compound & symmetry & case & functional & remark & result \\
\hline
copper indium selenide & R3m & (11-20) surface, 4.2-Å-thick slab & PET-MAD-S 1.6 (machine-learned potential) & - & surface energy 0.31 J/m² \\
pyrite-type palladium disulfide & Pa-3 & - & PBEsol & - & DOS within ~0.4 eV of EF 0.552 states/eV per atom \\
Na2LiS3 & Amm2 & - & PBE & doubtful: it includes the strain energy of another functional's geometry & ΔEf -0.82 eV atom⁻¹ \\
InGaAl2Sb4 & Pm & - & LDA & doubtful: the gap is so narrow that the bands may be inverted & hole conductivity effective mass (directional harmonic mean) 0.088 m0 \\
Ga2AlP2Sb & P3m1 & (11-20) surface, 8.1 Å film & PBE & - & surface energy 0.49 J/m² \\
ruthenium metal & - & (10-10)-oriented slab, approximately 7 Å thick, with Ni on the outermost Ru sites & PBE & - & DOS within ~0.2 eV of EF 1.391 states/eV per atom \\
SnGe4C & P3m1 & (11-20) surface, 3.9 Å film & PBE & - & nearest-neighbor distance averaged over all atoms 2.245 Å; film thickness (nucleus to nucleus) 3.191 Å; shortest interatomic contact 1.933 Å \\
BaSr3Hg2Bi4 & Cm & - & PBE+D3 & - & DOS within ~0.4 eV of EF 0.257 states/eV per atom; enthalpy of mixing ΔH_mix from the Ibam end members Ba2HgBi2 and Sr2HgBi2 7.872 meV/atom \\
GdPd2P2 & I4/mmm & (100) surface, 8.2-Å-thick slab & PBE+U & - & work function Φ 4.01 eV \\
GdFe3 & R-3m & - & PBEsol+U & - & DOS within ~0.4 eV of EF 1.185 states/eV per atom; DOS spin polarization near EF -18.10 %; maximum spin magnetic moment on a single atom 6.801 μB \\
SrLaGaO4 & I4mm & neutral Sr-on-La antisite, 35-atom cell & WC & doubtful & net spin magnetization integrated over the cell 0.371 μB; maximum spin magnetic moment on a single atom 0.024 μB \\
HfNbIr2O8 & C2/m & - & LAK & - & DOS within ~0.4 eV of EF 0.271 states/eV per atom \\